DFT results

When O substituting for S (next to 1 Mn and 2 Nb) in a sheet of NbMn2S6 (1 in 18) is calculated with PBEsol (remark: doubtful: the cells may be in different spin or electronic states, so their differences needn't come from the stated change), the E_vac − EF is 5.62 eV.